Simulation summary

Compound; System; Method; Calculated E_gap [eV]; measured
2H-tungsten telluride; uniaxial strain ∥ [11-20]: -0.75%; vdW-DF-C09; 0.68; WTe2 (1T'): band gap 0.06 eV (monolayer, film, epitaxial, approximate, spin-orbit gap, STS and ARPES)